Calculated properties

Q: What does r2SCAN with semicore states give for an O atom (bonded to 1 In and 2 Zn at 1.90 to 2.09 Å) in amorphous ternary oxide containing indium and zinc in a mole ratio of 1 to 5 (defect-free, quenched sample 3) (remark: such values missed their lab check; a learned potential made the glass)?
A: The C_Q(¹⁷O) is 2.54 MHz.

Q: What does r2SCAN ΔSCF give for an O atom (neighbours Ga at 1.87 Å (which has 5 O), In at 2.08 Å (4 O), In at 2.21 Å (5 O); 1.61 Å from the defect) at an O vacancy (charge +2; the missing O was bonded to 2 In, 1 Ga and 1 Zn; nearest metals In at 2.1 Å, Ga at 2.4 Å, In at 2.7 Å, Zn at 2.7 Å and In at 3.5 Å) in amorphous In-Ga-Zn oxide (In:Ga:Zn = 2:1:1) (remark: not checked against measurements; a learned potential made the glass; without the cell's charged background, about 0.2 eV higher per unit of positive charge)?
A: The E_B(O 1s) − ⟨E_B(O 1s, defect-free film)⟩ is 0.61 eV.

Q: What does RPBE//r2SCAN+rVV10 give for the etch step *PH2 + *PH → *P + PH3(g) (PH3 forming from PH2 and a neighbouring PH; once the site has reacted with 3 HF) on bare (110)-oriented GaP substrate (1.25 nm² cell) (remark: not checked against measurements; a better way to the gas may need less; the product's form varies between like surfaces)?
A: The E_des of the gaseous product is 0.69 eV.

Task: estimate the ωB97M-V//r2SCAN+rVV10 result for the reaction Sc(OCH3)2* + F* + Si(CH3)3(OCH3)(g) → Sc(OCH3)3* + SiF(CH3)3(g) at a top Sc atom (originally bonded to 6 F) on ScF3(100) at its sixfold site (1.62 nm² cell) (remark: not checked against measurements).
Answer: reaction energy of ligand uptake 0.01 eV